r²SCAN+SOC gives Y3PtAg2 (#123) a volume of 22.8 Å³/atom. r²SCAN+D3(BJ) predicts that H4SnP2F2 (#12) (biaxially strained by -2% in the (001) plane) has a min. optical phonon freq. at Γ (imag. as negative) of 62.17 1/cm. GGA-PBEsol predicts that HfCu2Zn (#123) has a bulk modulus B of 132 GPa. GGA-PBEsol gives La2Ag2SiZn (#156) (lattice parameters set to La2Ag2SiSn values) a density of states N(E) averaged over approximately E_F ± 0.2 eV of 1.022 states/eV per atom, a free-carrier plasma energy averaged over all directions of 3.233 eV, an intraband plasma frequency ω_p (E ∥ ab) of 2.931 eV, a bare c-axis plasma frequency ω_p,c of 3.765 eV, a ρ_0λ averaged over transport directions of 16.58 10⁻¹⁶ Ω m² and a basal-plane resistivity scaling figure of merit (ρ_0λ) of 21.16 10⁻¹⁶ Ω m². PBEsol+DMFT gives ZrVC (#65) a max. long-lived d moment (PM state) of 0.222 Bohr magnetons, a largest instantaneous d-electron local moment of 1.839 Bohr magnetons and a quasiparticle mass enhancement factor m*/m_b of 1.200. GGA-PBEsol predicts that Hf5Al (Cmmm) has a θ_D^el of 242.4 K. GGA-PBEsol gives Mg2AgZn2Hg (#12) a cell parameter a of 9.203 Å, a cell parameter along the b axis of 5.168 Å, a lattice parameter c of 5.506 Å, a D_calc of 7.530 g cm⁻³, an average nearest-neighbor distance ⟨d_NN⟩ of 2.774 Å and a lattice angle β of the conventional cell of 124.8 degrees. HSE predicts that Mg2AgAlSe4 (I-42m) (+2.4% biaxial strain in the (001) plane) has a calculated energy gap of 2.73 eV. BLYP gives KTl2AlF6 (Fm-3m) an electron effective mass of 0.55 m_0. HSE predicts that Lu3Zr (Pm-3m) (on the lattice of Sc3Zr) has a min. optical phonon freq. at Γ (imag. as negative) of 99.94 1/cm. r²SCAN gives V5Ru (#65) (biaxially strained by +1.5% in the (100) plane) a calculated energy gap of 0.00 eV. WC predicts that hexagonal diamond Si (#194) (uniaxial strain ε = -1% along [0001]) has a min. optical phonon freq. at Γ (imag. as negative) of 88.06 1/cm.